Computed values

With r2SCAN, we obtain for a (011) slab of BaRh2In5 intermetallic (Immm) (half a plane of Ba termination above In) an outer atoms move out from slab middle (Ba) of -0.28 Å.
Calculations on the (Cu(Zn) + S(O)) complex in zinc oxide (ZnO) with HSE06 (remark: Cu_Zn–S_O can rearrange into a lower defect; shallow levels aren't counted) yield a lowest stable charge of 0 e.
Calculations on barium iron chloride (BaFe2Cl8) (C2/c) with HSE06 yield a theoretical layer band gap of 3.78 eV.
Calculations on a random solid solution of MnxTa1−xCoGe (x = 0.25) (Pnma) with r2SCAN yield a formation energy of -0.29 eV per atom.
Calculations on a (10-11) slab of ordered Hf0.5Zr0.5Zn3 (P-6m2) (2 Zn termination above ZrZn and, on the other side, 2 Zn termination above HfZn) with r2SCAN yield a mean surface energy of 1.65 J/m² and a mean tensile surface stress averaged over directions of 1.9 N/m.
With r2SCAN with HSE06 band edges, we obtain for Eu(Y) in yttrium molybdenum oxide (Y2Mo3O12) (P-421m) an emission width at 300 K (hole capture at charge -1) of 0.50 eV.
Calculations on the (001) surface of Ti3TaO8 (P2) (ending in 2 O over Ti, Ti, 2 O, 2 O and Ti, from the bulk band edges) with r2SCAN yield an electron affinity of 4.22 eV.
With r2SCAN, we obtain for Se on S's site next to a vacancy of S in 2H-MoS2 (P63/mmc) a lowest energy found relative to the nearest pair (charge 0, 4.44 Å apart) of 0.00 eV and a lowest energy found relative to the nearest pair (charge 0, 4.77 Å apart) of 0.01 eV.
With r2SCAN+rVV10, we obtain for the (110) surface of La2InBi5 (Cmmm) (ending in half a plane of InBi over Bi) a surface energy of 0.68 J/m².
With HSE06, we obtain for a (11-20) slab of YAlCO (P63mc) (YAlCO termination above YAlCO, from the bulk band edges) an electron affinity of 1.72 eV.
Calculations on a (100) slab of Sm5Ir2 intermetallic (C2/c) (Sm termination above Ir) with r2SCAN yield a work function of 2.70 eV.
With r2SCAN, we obtain for the (0001) surface of Sc2O3 (R-3c) (ending in Sc over 3 O) an outer atoms move out from slab middle (Sc) of -0.48 Å.
With r2SCAN, we obtain for a (101) slab of FeCoSn2 intermetallic (P2/m) (half a plane of Sn termination above half a plane of Fe, half a plane of Sn and 2 Sn) a moment within spheres of topmost atoms (Fe) of 2.80 μB and a moment within spheres of topmost atoms (Co) of 1.38 μB.
Calculations on C(As) in K3BAs2 (C2/c) with r2SCAN+rVV10 with HSE06 band edges (remark: further charges may be stable) yield a unpaired electrons (charge 0) of 1 and a unpaired electrons (charge -1) of 0.00.
With r2SCAN with HSE06 band edges, we obtain for Ni on Ti's site in tetragonal SrTiO3 (I4/mcm) (in the growth that favours it most) (remark: further charges may be stable; By its imaginary polar vibration the perfect crystal would distort at 0 K, and these numbers are for the undistorted form) a formation energy with Fermi level at valence band top (charge 0) of 0.69 eV, a formation energy with Fermi level at valence band top (charge -1) of 2.18 eV and a formation energy with Fermi level at valence band top (charge -2) of 3.56 eV.
With r2SCAN with HSE06 band edges, we obtain for Se(Cd) in ordered Cd0.125Zn0.875Se (F-43m) (growth conditions most conducive to defect formation) (remark: further charges may be stable) a formation energy with Fermi level at valence band top (charge +2) of 0.51 eV, a formation energy with Fermi level at valence band top (charge +1) of 0.84 eV, a formation energy with Fermi level at valence band top (charge 0) of 1.60 eV, a formation energy with Fermi level at valence band top (charge -1) of 3.46 eV and a formation energy with Fermi level at valence band top (charge -2) of 5.29 eV.